Simulation summary

harmonic transition-state theory on rev-vdW-DF2 run on reaction Ni(iPr-dad)2* + O* → Ni(CH3CH(CH3)NCHCHNC(CH3)CH3)(iPr-dad)* + OH* on Ni(111), iPr-dad: 1,4-diisopropyl-1,4-diazabutadiene (remark: this method missed its lab check on barriers) finished: log10 of the site-normalized backward rate constant in s⁻¹ at unit coverages, 300 °C = -0.7
RPBE//r2SCAN+rVV10 run on (2×1)-reconstructed Si(100) surface with each dimer atom capped by a single F, etch step F2(g) → F (on a further Si and a further Si) + F (on a further Si), with the surface's Si-Si parted (the first reaction of F2 near the Si-O back bond of (*O)2(*SiF)SiF; O inserted in two of its back bonds), 1.18 nm² cell (remark: r2SCAN+rVV10 missed its lab check on barriers; another bond may react more easily; the saddle may be that of another motion) finished: ΔE‡ relative to the adsorbed reactants = 0.09 eV, transition-state energy minus the sum of the isolated reactant energies = 0.21 eV, reverse barrier = 5.08 eV, overall activation energy (maximum energy increase from any state to any subsequent state) = 0.21 eV
HSE06 ΔSCF run on SiO2 on the polar faces of GaN, Ga atom (bonded to 1 H at 1.53 Å and 3 N at 1.96 to 1.99 Å; 0.7 Å into the GaN from the interface at the Ga face (0001) of GaN) in a stack (remark: atoms' shifts narrowly missed their lab check; one small model of the interface) finished: Ga 2p core-electron binding energy shift (ΔCEBE), with the GaN interior average set to zero = -0.45 eV
HSE06 on r2SCAN geometries run on In-Ga-Zn oxide (amorphous, 2:1:1 metal atomic ratio), Ga atom (bonded to 4 O at 1.83 to 1.92 Å), defect-free, quenched sample 3 (remark: such values missed their lab check; a learned potential made the glass) finished: ⁷¹Ga quadrupolar coupling constant C_Q = -18.7 MHz
r2SCAN ΔSCF run on a-InGaZnO4 (cooling rate 270 K/ps), O atom (of a hydroxyl; neighbours Ga at 1.88 Å (which has 4 O), In at 2.24 Å (6 O), Zn at 2.25 Å (5 O); H at 1.001 Å; 1.0 Å from the defect) at interstitial H (charge +1; as a hydroxyl; nearest metals Ga at 2.3 Å, Ga at 2.7 Å, Zn at 2.7 Å, In at 2.8 Å and Zn at 3.0 Å) (remark: a learned potential made the glass; without the cell's charged background, about 0.2 eV higher per unit of positive charge) finished: EB(O 1s) − ⟨EB(O 1s, defect-free film)⟩ = 2.20 eV
r2SCAN+rVV10 run on Mo (110), bare, inhibitor layer of benzotriazole (bound by benzotriazole → C6H5N3*), 1.54 nm² cell (remark: this method missed its lab check on layers' densities and losses; sensitive to the site) finished: reaction energy per molecule for raising the grafting density from 0 to 0.7 nm⁻² = -6.18 eV, reaction energy per molecule for raising the grafting density from 0.7 to 1.3 nm⁻² = -6.04 eV, reaction energy per molecule for raising the grafting density from 1.3 to 2 nm⁻² = -5.88 eV, reaction energy per molecule for raising the grafting density from 2 to 2.6 nm⁻² = -2.75 eV
a mean-field microkinetic model on rev-vdW-DF2 (worse than guessing on published processes) run on Ir(EtCp)(COD)/O2/H2 thermal ALD process for Ir on Ir(111), doses: 10 Pa for 2 s then 100 Pa for 10 s then 100 Pa for 10 s, with 5 s purges, cod: 1,5-cyclooctadiene (remark: this model missed its lab check; the model has no sink for the precursor's carbon, so any that stays limits growth; etching; that may be false, as this functional puts deposition too far uphill; the outcome rests on a by-product's vapour pressure, which is very unsure; etching may be this functional's error) finished: net GPC (Ir, 400 °C) = -5.6 atoms/nm²
r2SCAN+rVV10 run on surface-hydroxylated (-111)-oriented monoclinic HfO2 carrying 2.3 terminally bound and 2.3 bridged OH per nm², HfCl4 adsorbed, 1.31 nm² cell finished: dipole moment change per cell upon adsorption (positive end outward = positive) = -0.54 e Å, vibrational zero-point term in the adsorption energy = 0.03 eV, harmonic adsorption entropy at 250 °C and 1 bar = -188 J/(mol K)
optB88-vdW//rev-vdW-DF2 run on fluorine adatom layer on the RhAl(110) surface exposing both aluminum and rhodium, 1.01 nm² cell (remark: not checked against measurements; the surface itself rearranges) finished: average formation energy per adsorbed species at 9.9 per square nanometre, relative to F2 in the gas phase = -3.67 eV
HSE06 on r2SCAN+rVV10 geometries run on ZnO in the NaCl (B1) structure containing 33.3% calcium on the metal sites, stress-free, one quasi-random Zn32Ca16O48 cell (remark: not checked against measurements) finished: valence-band maximum relative to that of the wurtzite phase, aligned at the anions = 0.15 eV, E_CBM − E_CBM(wurtzite), aligned at the anions = 0.37 eV
HSE06-D3(BJ) on r2SCAN+rVV10 geometries run on AbC AbC-stacked parallel PtSe2-on-ZrS2 heterobilayer, sites lettered from the bottom, anions in capitals, strained to a common lattice (remark: not checked against measurements) finished: out-of-plane potential difference (top minus bottom, in vacuum) = -38.1 mV
hybrid DFT (HSE06) run on O-site N in amorphous In-Ga mixed oxide ([In]:[Ga] = 1:5), at an O site originally bonded to Ga at 1.87 Å, Ga at 1.94 Å, In at 2.16 Å (remark: a learned potential made the glass; not checked against measurements, and a related check on crystals missed; a single hole may be bound too weakly; one site in one model) finished: (0/1−) acceptor level below the conduction band = 1.63 eV, (0/1−) acceptor level above the valence band = 1.50 eV